compound & space group & theory & L* value & CIE a* & CIELAB b* & C* \\
\hline
Cs2RbSnSb2 & Ibam & r2SCAN+rVV10 & 63 & -5 & -7 & 8 \\
Ir$_2$SiZn & P4/mmm & r2SCAN & 74 & -2 & 4 & 4 \\
Ca4Ag2O & I4/mmm & r2SCAN & 84 & -18 & 32 & 36 \\
WC-type MoP & - & r2SCAN & 74 & 1 & -1 & 2 \\
Pt2Cu & Cmcm & r2SCAN & 87 & 0.00 & 5 & 5 \\
Y5Cu4In & P4/mmm & r2SCAN & 72 & 3 & 1 & 3 \\
CoPt$_3$ & C2/m & r2SCAN & 86 & 1 & 3 & 3 \\
ZrPd7As2 & I4/mmm & r2SCAN & 80 & -3 & 3 & 4 \\
Ta4SnGeC2 & P-6m2 & r2SCAN & 76 & 1 & 3 & 3 \\
Ag$_5$Ga$_4$Sn & C2/m & r2SCAN & 93 & 0.00 & 2 & 2 \\
YSbTe & P4/nmm & r2SCAN+rVV10 & 64 & 5 & -9 & 10 \\
AlW & Fd$\bar{3}$m & r2SCAN & 80 & 3 & 12 & 13 \\
MnNi$_9$Sc$_2$ & P4/mmm & r2SCAN & 82 & -2 & 2 & 2 \\
HfMn & Pm-3m & r2SCAN & 64 & 6 & -4 & 7 \\
NiPt$_4$Rh$_5$ & P4/mmm & r2SCAN & 91 & 1 & 2 & 3 \\
NbNi2Ir & Pmmn & r2SCAN & 82 & 1 & -3 & 3 \\
Sc6SbAs2Se3 & C2/m & r2SCAN & 62 & -1 & -4 & 4 \\
FeRu$_4$V$_5$ & P4/mmm & r2SCAN & 80 & 3 & -4 & 5 \\
NaSbZn & P4/nmm & r2SCAN & 72 & -2 & -5 & 5 \\
SrMgCuGa2 & Imm2 & r2SCAN & 81 & -4 & 2 & 4 \\
CuGa$_5$Sc & P4/mmm & r2SCAN & 85 & -1 & -1 & 1 \\
Ge$_2$LaMgPt$_2$ & P$\bar{3}$m1 & r2SCAN & 71 & 0.00 & 2 & 2 \\
Bi$_2$CSc$_6$ & Fm$\bar{3}$m & r2SCAN & 67 & 3 & -1 & 3 \\
B$_2$CoLaRu & I$\bar{4}$m2 & r2SCAN & 73 & -2 & 8 & 9 \\
O$_{10}$Pa$_4$Sr & I4/mmm & r2SCAN & 39 & 0.00 & -8 & 8 \\
HfFe2Si2 & I4/mmm & r2SCAN & 79 & 0.00 & 8 & 8 \\
FeMnTi & Imma & r2SCAN & 82 & -1 & 7 & 7 \\
PRbSe$_3$Te & C2/m & r2SCAN+rVV10 & 58 & -3 & -5 & 6 \\
MnZr$_2$ & P$\bar{3}$m1 & r2SCAN & 80 & -1 & 4 & 4 \\
SrCaAg10 & Pmmm & r2SCAN & 93 & 0.00 & 5 & 5 \\
Ga$_5$Mg$_5$Zn$_2$ & C2/m & r2SCAN & 90 & -2 & -1 & 2 \\
Fe$_4$P$_2$Ti & P4$_2$/mnm & r2SCAN & 78 & 1 & 1 & 2 \\